the gas-phase dissociative ionization e⁻ + Ru(allyl)(cod) → Ru(allyl) + cod⁺ + 2 e⁻, cod: 1,5-cyclooctadiene by PBE0-D3(BJ)//ωB97X-D3(BJ) (remark: not checked against measurements) → 0 K thermochemical limit for the reaction 11.47 eV
bare Cu(111) slab, reaction BuPO3H2 → O2P(OH)Bu* + H* (by O-H scission; BuPO3H2 = butylphosphonic acid), cell footprint 1.48 nm², gas pressure set to 10 Pa by transition-state theory on optB88-vdW//r2SCAN+rVV10 (remark: r2SCAN+rVV10 missed its lab check on sticking probabilities; assumes that the H is carried off) → log10 of the net turnover frequency in s⁻¹ at 150 °C, neglecting competing reactions 4.3, log10 of the net turnover frequency in s⁻¹ at 250 °C, neglecting competing reactions 3.9, log10 of the net turnover frequency in s⁻¹ at 350 °C, neglecting competing reactions 3.3, log10 of the net turnover frequency in s⁻¹ at 450 °C, neglecting competing reactions 2.7
monoclinic (P21/c) HfO2 with Al on 6.25% of the cation sites and F on 3.12% of the anion sites, stress-free, one quasi-random Hf30Al2O62F2 cell by DFT-LDA (remark: not checked against measurements) → direction-averaged optical permittivity 4.83
antipolar orthorhombic (Pbca) Hf0.5Zr0.5O2 with Sn on 6.25% of cation sites and uncompensated O vacancies on 1.56% of O sites, unstressed, disorder represented by a single Hf15Zr15Sn2O63 quasirandom cell by r²SCAN (remark: not checked against measurements) → ΔE vs. Pca2_1 -5.8 meV per formula unit
a-SiO2 (normal density, bond-switching model), one CO2 molecule, at one cell's bottleneck, in a ring of 7 Si and 7 O atoms, centred 2.5 Å from the nearest atom of the undisturbed glass, closest contact O to O 2.49 Å, at the transition state by r2SCAN+rVV10 (remark: the glass is a bond-switching model) → 7th highest guest harmonic frequency in the frozen-host approximation 180 1/cm, 8th highest guest harmonic frequency in the frozen-host approximation 140 1/cm
the aqueous cleavage of the Si-O bond of Si(OH)-O at a bridgehead of the cage Si(OSiH2O)3SiH (a cluster model of SiO2) by OH⁻, 3 further explicit waters, etchant at 1 mol/L, associative path by LC-ωPBE-D3(BJ)/SMD//B3LYP-D4 (remark: this method missed its lab check; the change with temperature is unreliable) → lg(k/s⁻¹) per bond from Eyring theory at 80 °C and c(etchant) = 1 mol/L 3.4
ScGe (scandium monogermanide) (space group Cmcm), single-crystalline, (110) top surface, in-plane current with I ⟂ [001], specularity parameter p = 0 at all surfaces by r2SCAN + a Boltzmann size-effect model (remark: not checked against measurements; its bulk resistivity comes from a calculation that missed its lab check) → film resistivity ρ at t = 5 nm, T = 295 K 59.6 μΩ·cm, film resistivity ρ at t = 10 nm, T = 295 K 48.6 μΩ·cm, film resistivity ρ at t = 20 nm, T = 295 K 42.9 μΩ·cm
Ca and Si co-doped wurtzite AlN (8.33% and 8.33% of cation sites, respectively), unstressed, disorder represented by a single Al40Ca4Si4N48 quasirandom cell by r2SCAN+rVV10 → mean BEC of N perpendicular to c -2.57 e, mean Z*_∥(N), parallel to c -2.70 e
Si(100)-(2×1), with one Cl on each dimer atom, then modified (Cl replaced by F: 5.1 per nm²), recoil ejection of SiF from the surface, kick along the outward normal to the group SiF as a whole, which has 3 Si-Si bonds to the surface and whose Si lies 1.93 Å below the highest atom, 1.18 nm² cell at 0 K, one trajectory after a recoil of 8.482 eV by r2SCAN molecular dynamics → vertical displacement of SiF at 103.2 fs 3.55 angstrom, vertical displacement of SiF at 126.07 fs 4.00 angstrom, vertical displacement of SiF at 155.49 fs 4.52 angstrom
4H-SiC(0001):H (1 H per top Si), etch step F2(g) → F (on the site's neighbour H) + F (on the site's own Si), with the surface's Si-H parted, which frees HF (the first reaction of F2 near the Si-C back bond of (*C)3SiH), computational cell spanning 0.98 nm² in the surface plane by r2SCAN+rVV10 (remark: not checked against measurements; on the hexagonally stacked one of this polytype's two terraces) → relative energy of the product (separated reactants = 0) -7.27 eV
monoclinic HfO2, space group P21/c, doped with scandium (6.25% of cation sites) and containing 1.56% compensating oxygen vacancies, coherent with the (111) plane of the polar phase at +3% biaxial strain, in its own most stable orientation, one SQS supercell (Hf30Sc2O63) by DFT-LDA (remark: not checked against measurements) → average clamped static dielectric constant 18.4, static ε_zz at fixed strain, z along the film normal, the long axis at about 55° and the twofold axis at about 55° to z, and z within the obtuse angle 18.4, direction-averaged optical permittivity 5.07, lowest eigenvalue of the clamped static dielectric tensor 15.3, intermediate principal low-frequency dielectric constant at constant strain, ionic plus electronic 19.2, largest principal static dielectric constant at fixed strain 20.8
Ag (space group Fm-3m), (001) top surface, current along [110], single crystal with fully diffuse surfaces by r2SCAN + a Boltzmann size-effect model (remark: not checked against measurements) → square-wire resistivity at 295 K and 5 nm linewidth 13.8 μΩ·cm, square-wire resistivity at 295 K and 10 nm linewidth 8.17 μΩ·cm, square-wire resistivity at 295 K and 20 nm linewidth 5.17 μΩ·cm